Compound	Space group	Case	Method	Result
Ti2ZrTaW4Si4	Amm2	in the unit cell of Hf2ZrTaW4Si4	PET-MAD-S 1.6 (machine-learned potential)	modulus of rigidity (Hill average) 98.56 GPa; Hill-averaged Young's modulus 249.2 GPa; ν_H 0.264; v_L (polycrystal) 5.360 km/s; aggregate shear-wave velocity V_S 3.035 km/s; Debye characteristic temperature from elastic data 401.1 K
Zr2AuNiCu2In2	P-4m2	-	r2SCAN	elastic stiffness constant C33 169.7 GPa; elastic stiffness constant C44 77.97 GPa; ν_H 0.337; v_L (polycrystal) 4.584 km/s; aggregate shear-wave velocity V_S 2.273 km/s; Debye characteristic temperature from elastic data 296.1 K